Calculated properties

Formula & System & Method & Remark & Average ICOHP of the intact O–Sn back bonds before surface modification (lifted surface O bonded to 2 added H) [eV] & Mean ICOHP per surviving O–Sn back bond on the modified surface (lifted surface O bonded to 2 of the added H atoms) [eV] \\
\hline
clean rutile SnO2(110) surface with 14.0 H nm⁻² adsorbed & 1.29 nm² cell & r2SCAN+rVV10 & a rebuilt layer, which a real surface needn't reach; electrons probably enter the slab's conduction band, so it's sensitive to the cell and method; from a provisional projection; sensitive to the slab's thickness & -6.07 & -2.99 \\